With PBEsol + Boltzmann transport, we obtain for hcp Ru(10-10) with an ordered adlayer of one O atom per primitive surface cell (cut with its top layer 0.78 Å above the next, primitive surface cell) (remark: the same calculation in r2SCAN missed its lab check; the layer's order was imposed; the layer has no moiré or disorder to scatter from) a diffuseness 1 - p of electron scattering (share of drift momentum lost, 0 if specular) of 0.457, an added resistivity times thickness per surface of a thick film (averaged over current directions) of 3.10 μΩ cm nm, an added resistivity times thickness per surface of a thick film (current along [1-210]) of 3.49 μΩ cm nm and an added resistivity times thickness per surface of a thick film (current along [0001]) of 2.70 μΩ cm nm. With LAK + Boltzmann transport, we obtain for Al adatom on fcc Cu(110), one per surface cell (surface cell area 108 Å²) (remark: the same calculation in r2SCAN missed its lab check) a diffuseness 1 - p of electron scattering (share of drift momentum lost, 0 if specular) of 0.348, an added resistivity times thickness per surface of a thick film (averaged over current directions) of 4.59 μΩ cm nm, an added resistivity times thickness per surface of a thick film (current along [1-10]) of 3.67 μΩ cm nm, an added resistivity times thickness per surface of a thick film (current along [001]) of 5.52 μΩ cm nm, a diffuse-scattering cross-section per defect of 25.9 Å² and a rise in resistivity times thickness over the clean surface's, scaled to one defect per nm² of 3.41 μΩ cm nm.